Q: What does PET-MAD-S 1.6 (machine-learned potential) give for TiSiC2 [P63mc] (-1% biaxial strain in the (0001) plane)?
A: The lowest optical phonon frequency at Γ (imaginary shown as negative) is 123.5 cm^-1.

Q: What does PBE give for manganese distannide [I4/mcm] (uniaxially strained by -0.5% along [100])?
A: The c is 5.405 Å, the volumetric mass density is 8.234 g cm⁻³, the ⟨d_NN⟩ is 2.775 Å, the smallest first-neighbour distance of tin is 2.811 Å, the maximum distance from Sn to its first-shell neighbors is 3.498 Å and the average transverse strain is 0.078 %.
As measured, unstrained MnSn2 (CuAl2 type, I4/mcm) has a = 6.66, c = 5.44 Å (X-ray diffraction).